| Compound | Space group | System | Method | Remark | Result | experiment |
|---|---|---|---|---|---|---|
| NaCl-type SnAs | - | - | RPBE | - | lattice constant a 5.854 Å | a = 5.681 Å (NaCl type) |
| amorphous ternary oxide containing indium and gallium in a mole ratio of 1 to 1 | - | In atom (bonded to 5 O; 3.89 Å from the defect) at an O vacancy holding one H (charge +1; as H on metal; the missing O was bonded to 3 In; nearest metals In at 2.0 Å, In at 2.2 Å, In at 2.5 Å, Ga at 3.4 Å and In at 3.4 Å) | r2SCAN meta-GGA | not checked against measurements; a learned potential made the glass; without the cell's charged background, about 0.2 eV higher per unit of positive charge; with the core hole its sign may differ | initial-state In 1s binding-energy shift (relative to its element's mean in the defect-free film) -0.06 eV; initial-state In 1s binding-energy shift (relative to the same atom without the defect) 0.24 eV | - |
| polar orthorhombic (Pca21) Hf0.5Zr0.5O2 | - | (011) film at -1% biaxial strain, one quasi-random Hf16Zr16O64 cell, single domain, axis 1 the long one and 3 along the polarization as counted from fluorite | DFT-LDA | not checked against measurements | piezoelectric constant d33,f of a clamped film (along its normal) -1.38 pm/V | - |
| single gas-phase pair of neutral C and Ca atoms | - | lowest electronic state found, head-on collision, vs. center-of-mass energy | scalar-relativistic r²SCAN | not checked against measurements | distance of closest approach (at 1 eV) 1.501 Å; distance of closest approach (at 3 eV) 1.363 Å; distance of closest approach (at 10 eV) 1.146 Å; distance of closest approach (at 30 eV) 0.941 Å; distance of closest approach (at 100 eV) 0.727 Å; distance of closest approach (at 300 eV) 0.521 Å | - |
| the reaction OH* → H* + O* on Co/Si-terminated CoSi(100) precovered with 15.4 Si per nm² | - | 1.17 nm² cell | harmonic transition-state theory on RPBE//rev-vdW-DF2 | the surface itself rearranges; the layer rearranges into a higher form than its reference, and a lower one may exist; the barrier may be too high, as the path starts above the reactants' lowest state | log10 of the backward rate constant in s⁻¹ (300 °C, per site at unit coverages) -3.5 | - |
| β-Si3N4 | P63/m, #176 | vacant N site paired with B incorporated on the Si sublattice, charge +1, spin 1/2, on the N site with 3 Si at a mean 1.73 Å, about Cs symmetry, nucleus: Si with 4 N at 1.72 to 1.75 Å, 2.98 Å from the atom with the most spin, mean of 2 alike | HSE06 hybrid DFT | this charge is never the stable one; the isotropic part lacks core polarization | principal ²⁹Si hyperfine value (smallest in size) -7.06 MHz; principal ²⁹Si hyperfine value (middle in size) -7.23 MHz; principal ²⁹Si hyperfine value (largest in size) -8.62 MHz | - |
| amorphous In-Ga-Zn-O (In:Ga:Zn = 3:2:1) | - | O atom (bonded to 2 In and 1 Ga; to 2 In and 2 Ga without the defect; 2.95 Å from the defect) at an O vacancy (charge +2; the missing O was bonded to 2 In and 1 Ga; nearest metals In at 2.0 Å, In at 2.4 Å, Ga at 2.6 Å, Ga at 3.0 Å and Ga at 3.4 Å) | HSE06 on r²SCAN geometries | such values missed their lab check; a learned potential made the glass | quadrupole coupling C_Q of ¹⁷O 4.40 MHz | - |
| individual gold atom adsorbed on Si(111) whose outermost atoms are each terminated by one hydrogen atom | - | - | GGA-PBEsol | the same calculation in r2SCAN+rVV10 missed its lab check on barriers; it has partly or wholly broken a bond of the surface | hopping diffusion barrier in the easiest direction 0.336 eV | - |
| monoclinic HfO2 | - | interstitial W | DD-RSH-CAM | a lower state may be missing; spin-orbit coupling matters here, and is left out; less sure for a partly filled d or f shell; an unsure finite-size correction; this method missed its lab check | transition level above valence band (+6/+5) 1.52 eV; transition level below conduction band (+6/+5) 5.26 eV | - |
| formation of [SbF(OH)3]⁻ and H2O from [Sb(OH)4]⁻ and HF in aqueous media | - | - | ωB97M-V/C-PCM//B3LYP-D4 with no outer waters | not checked against measurements, and ωB97M-V/SMD's mean absolute error on binding constants is 8.1 log units | log10 of the equilibrium constant at 25 °C 12.6 | - |
| gas-phase reaction RhCp(CO)(SMe2) → RhCp(CO) + Me2S | - | - | a collision-limit estimate on ωB97M(2)//PBE0-D3(BJ) | not checked against measurements; a ground state's spin is unsure | log10 of an upper bound on the high-pressure rate constant in s⁻¹ (200 °C) -1.5; log10 of an upper bound on the high-pressure rate constant in s⁻¹ (300 °C) 2.1; log10 of an upper bound on the high-pressure rate constant in s⁻¹ (400 °C) 4.6 | - |
| methylated a-SiO2 (SiOCH model) with 2.8 Si-CH3 and 1.4 OH per nm² | - | H2 adsorbed on a full inhibitor layer of octylphosphonic acid (bound by OctPO3H2 + OH* → PC8H18O3* + H2O; 0.7 per nm²), 1.45 nm² supercell, gas pressure 10 Pa | transition-state theory on r²SCAN+rVV10 | this method missed its lab check on layers' densities and losses; one patch of a glass that a learned potential made; the slab may have a lower form | log10 of the equilibrium fractional coverage by the intact molecule, ignoring reactions (250 °C) -7.6 | - |
| clean (110)-oriented NiAl surface | - | surface Ni atom (bonded to 6 Al and 4 Ni, and to Cl of the adsorbate; 0.2 Å below the adsorbate-free surface's top heavy atom; one of 2 alike) beside reacted Si2Cl6 (split into Cl5Si2 (on Ni) and Cl (on Al and Ni)), coverage 1.08 × 10¹⁴ cm⁻² | RPBE ΔSCF on r²SCAN+rVV10 geometries | its lab check passed, but had no case like this; other products may be lower | core-level Ni 2p3/2 binding energy (from the Fermi level, calibrated to one measured line) 852.47 eV; core-level Ni 2p3/2 binding-energy shift (relative to the substrate's own line) -0.40 eV | - |
| gas-phase dissociation Mo(NtBu)2(NMe2)⁻ → Mo(NtBu)(NMe2)⁻ + NtBu | - | - | ωB97M-V//ωB97X-D3(BJ) | not checked against measurements | dissociation energy at 0 K 5.07 eV | - |
| Zn(C2H5) adsorbed on W(110) | - | - | rev-vdW-DF2 | - | shortest bond from adsorbate Zn to surface W 2.75 Å; Zn-C bond length within the adsorbate 1.98 Å; C-H bond length within the adsorbate 1.10 Å; C-C bond length within the adsorbate 1.53 Å | - |
| bare Mo(110) surface | - | reaction Mo(MeCp)(CO)2(NO) → O* + C8H7MoNO2* (Mo(MeCp)(CO)2(NO) = dicarbonyl(methylcyclopentadienyl)(nitrosyl)molybdenum), 1.12 nm² surface unit cell | optB88-vdW//r²SCAN+rVV10 | r2SCAN+rVV10 missed its lab check on barriers | transition-state energy (relative to the separated reactants) -5.98 eV | - |